First-principles data

Hf2ZrTiO8 [Imm2] was studied in DFT-HSE06 (remark: doubtful: it includes the strain energy of another functional's geometry), where its mixing energy relative to Hf3TiO8 and Zr3TiO8 in the Immm structure equals 1.361 meV/atom.